Simulation summary

Zn2SnSiN4 (#31) by DFT-r2SCAN -> density 5.90 g/cm³, cohesive energy 4.26 eV/atom
MgMnNi4SnGe (#216) by DFT-r2SCAN -> density 8.01 g/cm³, energy above competing phases 65 meV/atom, cohesive energy 4.06 eV/atom, states at Fermi level 0.43 per eV per atom
Nd2AlO3 (#71) by DFT-PBEsol -> density 7.36 g/cm³, energy above competing phases 249 meV/atom, states at Fermi level 0.29 per eV per atom
InAl11O17 (P63/mmc) by DFT-r2SCAN -> density 3.66 g/cm³, energy above competing phases 38 meV/atom, cohesive energy 6.26 eV/atom
Zr2ReCN (#129) by DFT-r2SCAN -> density 10.09 g/cm³, cohesive energy 7.50 eV/atom, states at Fermi level 0.196 per eV per atom
SmInS3 (#62) by HSE06+D3 -> density 5.59 g/cm³, energy above competing phases 42 meV/atom [lab value: SmInS3 (orthorhombic, Pbam): density = 5.04 g/cm³ (X-ray density)]
Sc4O5 (#87) by DFT-r2SCAN -> density 4.13 g/cm³, energy above competing phases 89 meV/atom, cohesive energy 6.85 eV/atom, states at Fermi level 0.33 per eV per atom
BaSn7S8 (#146) by r2SCAN+rVV10 -> density 4.70 g/cm³, energy above competing phases 60 meV/atom, cohesive energy 3.91 eV/atom
beryllium monosulfide (BeS) (#186) by DFT-r2SCAN -> density 2.36 g/cm³, energy above competing phases -1218 meV/atom, cohesive energy 4.60 eV/atom [lab value: BeS (cubic, F-43m): density = 2.36 g/cm³ (298 K); BeS (zincblende, F-43m): cohesive energy = 200.8 kcal/mol]
Zn3GaAl4 (#160) by DFT-r2SCAN -> density 4.99 g/cm³, energy above competing phases 38 meV/atom, cohesive energy 2.67 eV/atom, states at Fermi level 0.33 per eV per atom
Be5Al6O14 (#1) by DFT-r2SCAN -> density 3.47 g/cm³, energy above competing phases 168 meV/atom, cohesive energy 6.24 eV/atom
Mg2CdTe3 (#44) by r2SCAN+rVV10 -> density 4.46 g/cm³, energy above competing phases 2 meV/atom, cohesive energy 2.93 eV/atom